Computed values

Task: estimate the DFT (r2SCAN) result for H in an interstitial position in monoclinic Ho-Ni-In compound Ho₄Ni₁₀In₂₁ [C2/m] (remark: 4f moments left out).
Answer: single-atom hydrogen binding energy in the host -0.09 eV, volume change on inserting one H atom 3.1 Å3 and change in total magnetization of the cell upon insertion of one H atom 0.00 Bohr magnetons

Q: What does DFT (r2SCAN) give for cubic cobalt tin boride Co₆Sn₂B [Fm3̄m]?
A: The E_f is 0.09 eV atom⁻¹.

Q: What does DFT (r2SCAN) give for orthorhombic Sc-Fe-Ir compound ScFeIr [Imma]?
A: The elastic shear modulus is 78 GPa and the Young's modulus (Y) is 203 GPa.

Q: What does DFT (r2SCAN) give for cubic lutetium titanium nitride LuTi₇N₈ [Fm3̄m]?
A: The average volume per atom is 9.9 Å³/atom.